Simulation summary

[r2SCAN+SOC] Sr-Au-Al-Sn compound Sr2Au4AlSn3 in P-4m2, neutral Sr monovacancy, 30-site supercell, all Δμ = 0 relative to the elemental phases (remark: doubtful: it includes the strain energy of another functional's geometry): formation enthalpy = 3.51 eV
[HSEsol] ordered Hf0.5Ti0.5CoCuAl in P-4m2: DOS near EF (about ±0.4 eV) = 0.559 states/eV per atom
[DFT (PBEsol)] Ca2IrB (calcium iridium boride) in R3m, neutral B monovacancy, 28 atoms/cell: DOS near EF (about ±0.4 eV) = 0.574 states/eV per atom
[SevenNet-l3i5 (machine-learned potential)] Nb-Ta compound NbTa8 in I4/mmm: ΔEf = 0.00 eV/atom
[hybrid DFT (HSE06)] NaBiZr2O6 (sodium bismuth zirconium oxide) in C2/m, neutral Na interstitial, 30-site supercell, all Δμ = 0 relative to the elemental phases: formation enthalpy = 0.16 eV
[HSE12] Mg2HgS3 (magnesium mercury sulfide) in Fdd2, (010) surface, d_slab = 12.1 Å (remark: doubtful: it includes the strain energy of another functional's geometry): specific surface energy = 0.42 J/m^2
[DFT (PBEsol)] Zr8Ga3Co in P422: polycrystalline longitudinal elastic wave velocity vl = 4.542 km/s, transverse wave speed cT in a polycrystalline solid = 1.809 km/s, Debye temperature ΘD from the average sound velocity = 227.9 K
[DFT (PBEsol)] Y-Sc-Rh compound Y2ScRh3 in P4/mmm, Mg on the Sc site, substituted fraction x = 1/4: ΔE_sub = 0.87 eV
[MACE-MPA-0 (machine-learned potential)] Ag-Cu-Al-In compound Ag6Cu3AlIn2 in C2/m: isotropic shear modulus μ (Hill approximation) = 21.50 GPa, VRH Young's modulus = 59.43 GPa, ω_max(Γ) of the simulation cell = 225.2 1/cm, E_mix (ref. Ag2CuAl and Ag2CuIn, both P4/mmm) = 4.846 meV per atom, VRH Poisson's ratio = 0.382, polycrystalline longitudinal elastic wave velocity vl = 3.547 km/s
[hybrid DFT (HSE06)] NiSi2 in Fm-3m, (311) surface, 19.5 Å film: vacuum work function = 4.97 eV; vs observed: NiSi2 (Fm-3m): work function 5.03 eV
[DFT (r2SCAN)] La2YLu3O9 (lanthanum yttrium lutetium oxide) in P3m1: calculated max. energy gap near EF = 4.269 eV, calculated HOMO-LUMO energy gap ΔEHL = 4.269 eV
[DFT (r2SCAN)] La8Sb5Te in I-4, Mo on the Sb site (site 2 of 2), substituted fraction x = 1/10: unit-cell parameter a = 9.724 Å, c = 9.671 Å, doped-site bond distance d_avg, averaged over the 8 nearest neighbours = 3.165 Å, relative change in volume per atom = -0.198 %